First-principles data

* Na2ZnMnCl6 (R3): PBEsol volume 21.6 A^3/atom
* NbZr5C5 (C2/m): PBEsol calculated energy gap 0.00 eV
* NbZrLaO6 (P-31c): PBEsol elastic modulus C33 144.9 GPa, elastic modulus C44 54.22 GPa, νH 0.327, longitudinal sound velocity vl (polycrystalline) 6.224 km/s, transverse elastic wave velocity in the polycrystal 3.156 km/s, Debye temperature from elastic constants 435.3 K
* Sr2HfNbS6 (P4/mmm): PBEsol electronic density of states near the Fermi level (within about 0.2 eV) 0.219 states/eV per atom
* D019 Ir3W, +1.6% (11-20) biaxial strain: HSE06 electronic density of states near the Fermi level (within about 0.2 eV) 0.460 states/eV per atom
* Mg3La3NiPd2 (P-62m): PBEsol volume 22.6 A^3/atom
* NiCu2 (P-3m1): r2SCAN formation energy 0.02 eV atom⁻¹
* MoMnP2 (P6_3/mmc): WC electronic density of states near the Fermi level (within about 0.2 eV) 0.492 states/eV per atom, degree of spin polarisation around EF -16.04 %, maximum spin magnetic moment on a single atom 1.493 μB
* InSbGeTe4, 2D sheet: PBEsol (remark: doubtful) E_vac − E_CBM 4.41 eV
* NbTa3N4 (Imm2), -0.5% (010) biaxial strain: r2SCAN cell length a 2.929 Å, cell length b 11.56 Å, c 5.074 Å, density 13.37 g cm⁻³, ⟨dNN⟩ 2.220 Å, minimum first-shell distance around Nb 2.231 Å
* Ti3ScP2 (I4mm): PET-OMat-S (machine-learned potential) minimum optical phonon frequency ω_min at the Γ point (imaginary modes negative) 169.1 cm^-1
* hcp Ta (P63/mmc): WC electronic density of states near the Fermi level (within about 0.2 eV) 1.304 states/eV per atom